Calculated properties

TiN(111), with a full layer of O in the places of the next N, and H on one O in three, carrying the product of O-H* + Mo(MeCp)(CO)2(NO) → O-Mo(CO)2(NO)* + MeCpH, H2 adsorbed, 0.93 nm² supercell, gas pressure 10 Pa by transition-state theory on optB88-vdW//r2SCAN+rVV10 (remark: not checked against measurements) -> log10 θ$_{eq}$ of the intact molecule at 250 °C, neglecting reactions -7.3
bare (110) face of tungsten, tetrakis(dimethylamido)hafnium adsorbed on a full inhibitor layer of acetone (bound by acetone → C3H5O* + ½ H2; 4.7 per nm²), A = 1.48 nm² per cell by optB88-vdW//r2SCAN+rVV10 (remark: not checked against measurements) -> molecular E$_{ads}$, negative for exothermic adsorption -0.96 eV
amorphous HfO$_{2}$ film surface with an areal OH density of 6.7/nm², reaction O-H* + Y(MeCp)3 → O-Y(MeCp)2* + MeCpH (Y(MeCp)3 = tris(methylcyclopentadienyl)yttrium) at a full inhibitor layer of butanethiol (bound by BuSH + OH* → C4H9S* + H2O; 3.3 per nm²), A = 1.19 nm² per cell by r2SCAN+rVV10 (remark: not checked against measurements; a spectator ligand has slipped on or left its metal; a surface atom is drawn up, over an unknown barrier; an unconfirmed saddle; crowded by its periodic images; one patch of a glass that a learned potential made) -> activation barrier relative to the adsorbed state 2.22 eV
bare (111) face of rhodium, reaction [C4H9S]* + MoO2Cl2 → Cl* + [C4H9S]MoO2Cl at a full inhibitor layer of butanethiol (bound by BuSH → C4H9S* + ½ H2; 7.0 per nm²), less one molecule per cell,, A = 0.99 nm² per cell by optB88-vdW//r2SCAN+rVV10 (remark: not checked against measurements; from a constrained structure, not a true saddle; its electronic state is in doubt; r2SCAN+rVV10's magnetism here may be an artefact; the reference layer relaxed to a lower form; the top may be a constrained point on the way into the layer) -> transition-state energy relative to the separated reactants 1.08 eV
bare (111) face of copper, reaction Co(CO)3(NO) → Co(CO)2(NO)* + CO* at a full inhibitor layer of aniline (bound by aniline → C6H6N* + ½ H2; 5.4 per nm²), 1.48 nm² supercell, gas pressure 10 Pa by transition-state theory on r2SCAN+rVV10 (remark: not checked against measurements; a surface atom is drawn up, over an unknown barrier; an unconfirmed saddle; the product can fall back, so it assumes a further step that takes 1 s; with estimated vibrations) -> log10 of the site-normalized net reaction rate in s⁻¹ at 150 °C, with competing channels neglected -38.8, log10 of the site-normalized net reaction rate in s⁻¹ at 250 °C, with competing channels neglected -33.8, log10 of the site-normalized net reaction rate in s⁻¹ at 350 °C, with competing channels neglected -30.5
bare Ru(0001), inhibitor layer of pinacolborane (bound by HBpin → BC6H12O2* + ½ H2), 1.57 nm² cell by RPBE//r2SCAN+rVV10 (remark: r2SCAN+rVV10 missed its lab check on layers' densities and losses) -> reaction energy per newly adsorbed molecule as the surface density rises from 0 to 0.6 molecules/nm² 0.28 eV
β-Si3N4(0001) with 6.0 OH and 6.0 NH per nm², reaction O-H* + Ru(C6H6)(chd) → O-Ru(chd)(C6H6·H)* (Ru(C6H6)(chd) = (benzene)(1,3-cyclohexadiene)ruthenium), 1.50 nm² cell, gas at 10 Pa by transition-state theory on rev-vdW-DF2//r2SCAN+rVV10 (remark: this method missed its lab check on sticking probabilities; a lower path may exist; the slab has a lower form; with estimated vibrations) -> log10 of the first-order rate constant for reaction of the adsorbed species, in s⁻¹, at 250 °C -1.3
Co native oxide surface model: wurtzite CoO(0001), 5.7 OH/nm², all bridging, reaction Ru(tmm)(CO)3 → Ru(tmm)(CO)2* + CO (Ru(tmm)(CO)3 = tricarbonyl(trimethylenemethane)ruthenium) at a full inhibitor layer of ethanol (bound by EtOH + OH* → C2H5O* + H2O; 5.7 per nm²), 1.40 nm² supercell, gas pressure 10 Pa by transition-state theory on rev-vdW-DF2//r2SCAN+rVV10 (remark: not checked against measurements; from a constrained structure, not a true saddle; the final products' energy is unknown; the inhibitors move aside, over an unknown barrier; this method nearly closes the oxide's gap; with estimated vibrations) -> log10 of the site-normalized net reaction rate in s⁻¹ at 150 °C, with competing channels neglected -45.8, log10 of the site-normalized net reaction rate in s⁻¹ at 250 °C, with competing channels neglected -37.2, log10 of the site-normalized net reaction rate in s⁻¹ at 350 °C, with competing channels neglected -31.3
amorphous WO$_{3}$ with an OH density of 4.1 nm⁻², as a model of native W oxide, reaction O-H* + Si(nPr)(OMe)3 → O-Si(nPr)(OMe)2* + MeOH (Si(nPr)(OMe)3 = trimethoxy(propyl)silane), 1.46 nm² supercell, gas pressure 10 Pa by transition-state theory on HSE06-D3(BJ)//r2SCAN+rVV10 (remark: r2SCAN+rVV10 missed its lab check on sticking probabilities; a higher saddle may lie on the way; an approximate top, which may be no true saddle; one patch of a glass that a learned potential made; with estimated vibrations) -> Arrhenius parameter E$_{a}$ for the rate constant from the adsorbed state at 250 °C 0.72 eV, log10 of the first-order rate constant for reaction of the adsorbed species, in s⁻¹, at 250 °C 4.3, log10 of the reverse rate constant in s⁻¹ at 250 °C 1.4, base-10 logarithm of the reactive sticking coefficient, 250 °C -4.9
Si0.5Ge0.5(100)-(2×1), with one H on each dimer atom versus amorphous SiO2 with 4.1 OH per nm², initial uptake of tetrakis(ethylmethylamido)hafnium with no inhibitor, precursor at 10 Pa by transition-state theory on r2SCAN+rVV10 (no better than guessing on published processes) (remark: this method missed its lab check on sticking probabilities; first steps on ideal surfaces, not a film's selectivity; one patch of a glass that a learned potential made; the slab has a lower form; this approach missed its lab check on selectivity; uptake on SiO2 may be too high) -> base-10 logarithm of the uptake rate on H-passivated SiGe divided by that on SiO$_{2}$ at 150 °C -1.4, base-10 logarithm of the uptake rate on H-passivated SiGe divided by that on SiO$_{2}$ at 250 °C -2.4, base-10 logarithm of the uptake rate on H-passivated SiGe divided by that on SiO$_{2}$ at 350 °C -3.0
bare (110) face of molybdenum, reaction C8H17S* → C8H16 + SH* at a full inhibitor layer of 1-octanethiol (bound by OctSH → C8H17S* + ½ H2; 5.9 per nm²), A = 1.54 nm² per cell by rev-vdW-DF2//r2SCAN+rVV10 (remark: r2SCAN+rVV10 missed its lab check on layers' densities and losses) -> ΔE$_{r}$ (products adsorbed on the surface) 1.50 eV, reaction energy ΔE, products fully separated 2.14 eV, gaseous product desorption energy 0.63 eV
amorphous Al2O3 with 7.2 OH per nm², carrying the product of O-H* + CoCp(CO)2 → O-Co(CO)2* + CpH, H2 adsorbed, 1.11 nm² cell by transition-state theory on HSE06-D3(BJ)//r2SCAN+rVV10 (remark: not checked against measurements; one patch of a glass that a learned potential made; the slab has a lower form) -> log10 of the rate coefficient for molecular desorption in s⁻¹ at 450 °C 13.2